BaMg₅ (space group P6/mmm)
functional: r2SCAN
average Bader charge of Ba: 1.05 e
average Bader charge of Mg: -0.21 e

BaSr2AlO4F (space group I4/mcm)
functional: r2SCAN
electron mass m* in the basal (ab) plane: 1.4 m₀
conduction-band effective mass along c: 0.75 m₀